| Formula | Symmetry | Functional | Lattice constant a [Å] | Lattice constant c [Å] | experiment |
|---|---|---|---|---|---|
| Ta4AlC3 | P63/mmc | MS2 | 3.074 | 24.555 | a = 3.11, c = 24.1 Å (α, 413 MAX phase) |